First-principles data

When the Sc-Ti-Co-Au compound ScTiCo8Au2 (space group P-4m2) is calculated with SevenNet-0 (machine-learned potential), the average volume per atom is 13.2 Å3/atom.
When tantalum germanide (Ta7Ge) (space group Fmmm) is calculated with PET-OMat-S (machine-learned potential), the average volume per atom is 18.0 Å3/atom.